First-principles data

MnO₅Se in C2/c by r2SCAN => magnetic moment 0.00 μB/atom
CaPr₂Cu₄P₄ (calcium praseodymium copper phosphide) in P-3m1 by r2SCAN (remark: 4f moments left out) => magnetic moment 0.00 μB/atom
Ba8V7O22 in R-3m by r2SCAN => magnetic moment 0.03 μB/atom
Ga₄SbSe₃ in I4/mmm by r²SCAN+rVV10 => magnetic moment 0.00 μB/atom
TbAlSi₂ (terbium aluminum silicide) in P-3m1 by r2SCAN (remark: 4f moments left out) => magnetic moment 0.00 μB/atom
MnSnF6 in R-3 by r2SCAN => magnetic moment 0.00 μB/atom
intermetallic LaIn₃ in Pm-3m by r2SCAN => magnetic moment 0.00 μB/atom
Th6Mn23 in Fm-3m by r2SCAN => magnetic moment 1.02 μB/atom